| Formula | System | Theory | Remark | Result |
|---|---|---|---|---|
| self-trapped holes (a peroxide at charge +2) in amorphous Ga-Zn oxide (Ga:Zn = 5:1) | mean over sites at the top of the valence band, Fermi level at the conduction band minimum, against the perfect film | DFT (r2SCAN) | a learned potential made the glass; not checked against measurements, and a related check on crystals missed | defect formation energy, q = +2 4.62 eV |
| O vacancy in the interfacial region between an amorphous Al₂O₃ film and the ZnO(112̄0) substrate | 2.3 Å into the ZnO from interface 1, at a site bonded to 4 Zn, Fermi level at the VBM of ZnO, against O2 molecules | hybrid DFT (HSE06) | one site in one model; not checked against measurements | formation energy (q = +2) -0.45 eV; formation energy (q = +1) 2.05 eV; formation energy (q = 0) 4.01 eV |
| CH2OH adsorbed on Ir(111) precovered with 1.9 (MeCp) per nm² | 1.61 nm² cell | r2SCAN+rVV10//rev-vdW-DF2 | the same calculation in rev-vdW-DF2 missed its lab check on clean surfaces | formation energy relative to CH₄(g), H₂O(g) and H₂(g) 0.92 eV |
| interstitial O in amorphous In-Ga-Zn oxide (In:Ga:Zn = 4:1:1) | at a site where it rests at charge 0 as a peroxide ion, with O bonded to Ga at 2.00 Å, In at 2.26 Å, Zn at 2.30 Å, and O bonded to Zn at 1.99 Å, Ga at 2.03 Å, In at 2.28 Å, Fermi level at the conduction band minimum, against ½O2 | HISS | a learned potential made the glass; not checked against measurements, and a related check on crystals missed; one site in one model; includes a lasting rearrangement of the glass | defect formation energy, q = 0 1.05 eV; defect formation energy, q = -2 -2.10 eV |